First-principles data

According to r2SCAN+rVV10, Ruddlesden-Popper-type Ba4Zr3O10 ((001) film at -2% biaxial strain, space group Cmce) (remark: not checked against measurements; the Ruddlesden-Popper cell can't hold tilts that may lower it) has an effective number of nearest neighbors around Zr of 6, a maximum zirconium offset with respect to its site in the ideal structure of 0.03 Å and a maximum oxygen offset with respect to its site in the ideal structure of 0.26 Å.